cuprite (copper(I) oxide), Sn on the Cu site / DD-RSH-CAM (remark: this charge state isn't settled) / distance from the Sn atom to its nearest neighbour, O (charge +1): 2.17 Å / displacement of the Sn atom from the lattice site (charge +1): 0.03 Å / distance from the Sn atom to its nearest neighbour, O (charge 0): 2.28 Å / displacement of the Sn atom from the lattice site (charge 0): 0.01 Å
alpha-quartz germania (space group P3_121), Sn on the Ge site / r²SCAN / distance from the Sn atom to its nearest neighbour, O (charge +1): 1.90 Å / displacement of the Sn atom from the lattice site (charge +1): 0.35 Å / distance from the Sn atom to its nearest neighbour, O (charge 0): 1.94 Å / displacement of the Sn atom from the lattice site (charge 0): 0.07 Å